First-principles data

[r2SCAN ΔSCF] amorphous Ga-Zn mixed oxide with a molar Ga-to-Zn ratio of 1:2, Ga atom (neighbours O at 1.80, 1.82 and 1.87 Å; H at 1.69 Å; nearest metal Zn at 3.08 Å; 1.69 Å from the defect) at an O vacancy holding two H (charge +2; as one H on metal and a hydroxyl; the missing O was bonded to 2 Ga and 1 Zn; nearest metals Ga at 1.8 Å, Ga at 1.9 Å, Zn at 2.3 Å, Zn at 2.7 Å and Zn at 3.6 Å) (remark: not checked against measurements; a learned potential made the glass; without the cell's charged background, about 0.2 eV higher per unit of positive charge): core-level Ga 2p binding-energy shift (relative to its element's mean in the defect-free film) = 0.94 eV
[r2SCAN ΔSCF] amorphous In-Ga mixed oxide with a molar In-to-Ga ratio of 1:1, Ga atom (neighbours O at 1.82, 1.85 and 1.86 Å; H at 1.60 Å; nearest metal Ga at 3.05 Å; 1.6 Å from the defect) at interstitial H (charge -1; as H on metal; nearest metals Ga at 1.6 Å, In at 1.9 Å, Ga at 2.7 Å, In at 2.9 Å and Ga at 3.0 Å) (remark: not checked against measurements; a learned potential made the glass; usually not the lowest form at this charge; without the cell's charged background, about 0.2 eV higher per unit of positive charge): core-level Ga 2p binding-energy shift (relative to its element's mean in the defect-free film) = -0.15 eV
[LAK ΔSCF on r2SCAN geometries] low-density non-crystalline InGaZnO4 (mass density 5.53 g/cm³), Ga atom (neighbours O at 1.83, 1.83 and 1.86 Å; H at 1.67 Å; nearest metal In at 3.02 Å; 1.67 Å from the defect) at an O vacancy holding one H (charge +1; as H on metal; the missing O was bonded to 2 In, 1 Ga and 1 Zn; nearest metals Ga at 1.7 Å, Zn at 2.0 Å, In at 2.6 Å, In at 2.9 Å and Ga at 3.2 Å) (remark: not checked against measurements; a learned potential made the glass; without the cell's charged background, about 0.2 eV higher per unit of positive charge): core-level Ga 2p binding-energy shift (relative to its element's mean in the defect-free film) = 0.61 eV
[r2SCAN ΔSCF] amorphous InGaZnO_x (In/Ga/Zn molar ratio 1/3/2), Ga atom (neighbours O at 1.89, 1.90, 1.98 and 2.08 Å; H at 1.83 Å; nearest metal Zn at 2.87 Å; 1.76 Å from the defect) at an O vacancy holding one H (charge -1; as H on metal; the missing O was bonded to 2 In and 1 Ga; nearest metals Ga at 1.8 Å, In at 1.8 Å, In at 2.0 Å, Ga at 3.2 Å and Ga at 3.2 Å) (remark: not checked against measurements; a learned potential made the glass; it may ionize in a larger cell; metals trap two of the electrons, and in HSE06 such forms are almost never as stable as charge +1; without the cell's charged background, about 0.2 eV higher per unit of positive charge): core-level Ga 2p binding-energy shift (relative to its element's mean in the defect-free film) = -0.01 eV